DFT results

compound & symmetry & method & principal component of the electric field gradient at the indium site [×10²¹ V/m²] & indium electric field gradient (EFG) asymmetry parameter & In NQCC (absolute value) [MHz] & highest NQR transition frequency for In [MHz] & principal component of the electric field gradient at the aluminum site [×10²¹ V/m²] & aluminum electric field gradient (EFG) asymmetry parameter \\
\hline
ordered In$_{0.5}$Al$_{0.5}$S & C2/m & r2SCAN+rVV10 & 13.7 & 0.25 & 255 & 42.4 & -0.82 & 0.77 \\